crystal & case & theory & energy of the activated complex relative to the reactant in the gas phase [eV] \\
\hline
the reaction Mo(N(CH3)2)4* → Mo(N(CH3)2)3* + N(CH3)2* on Mo(321) precovered with 3.0 N(CH3)2 per nm² & 1.67 nm² cell & RPBE//rev-vdW-DF2 & 3.24 \\